When the (01-12) face of rhombohedral Co4GaGe3 (R3) is calculated with r2SCAN, the surface formation energy is 1.41 J/m2.
We ran r2SCAN on the (112) surface of GaTiTaO6 (Pna21) and found that its surface formation energy is 1.26 J/m2.
We ran r2SCAN on the (010) surface of AgIn2AsS2 (Cc) and found that its surface formation energy is 0.48 J/m2.
When the (100) surface of Zr6Co23 (Fm-3m) is calculated with r2SCAN, the surface formation energy is 2.35 J/m2.
When the (101) face of tetragonal CuCd2InS4 (I-42m) is calculated with r2SCAN, the surface formation energy is 0.52 J/m2.
When the (10-2) face of monoclinic SnTe5 (P2/m) is calculated with r2SCAN, the surface formation energy is 0.13 J/m2.
We ran r2SCAN on the (011) face of monoclinic Ra4Al2O7 (P21/c) and found that its surface formation energy is 0.79 J/m2.
We ran r2SCAN on the (11-20) surface of LuCuO2 (P63/mmc) and found that its surface formation energy is 1.19 J/m2.
We ran r2SCAN+rVV10 on the (001) face of tetragonal La4SnBi2 (I-42d) and found that its surface formation energy is 0.94 J/m2.
We ran r2SCAN+rVV10 on the (211) face of tetragonal Na2HgO2 (I4/mmm) and found that its surface formation energy is 0.55 J/m2.
We ran r2SCAN on the (001) surface of GaSi3C3N (Pm) (remark: may be polar) and found that its surface formation energy is 2.46 J/m2.
We ran r2SCAN on the (110) face of tetragonal ZrNbN (P4/nmm) and found that its surface formation energy is 1.90 J/m2.